Computed values

r2SCAN run on NiCrO4 in Cmcm, (011) surface finished: ionization potential = 7.35 eV